Simulation summary

KBaCu4As4 (Cmmm) by r2SCAN+rVV10, for the best-conducting or the mean polarisation (remark: above a zero of ε1 at 0.64 eV that is too damped to count) → energy of the lowest plasmon for the best-conducting or the mean polarisation 12.18 eV